According to r²SCAN, In2AlAs2Sb (I-4m2) has a computed energy band gap of 0.45 eV.